Computed values

HSE06 at r2SCAN's lattice run on zinc blende Si₀.₅Ge₀.₅ [F4̄3m], boron–oxygen complex (B_{Ge}–Oᵢ), ordered phase of the alloy, net charge -1, Cs point symmetry finished: bond length r(B–O) at the defect centre (64-site cell, one-point Brillouin-zone sampling) = 1.400 angstrom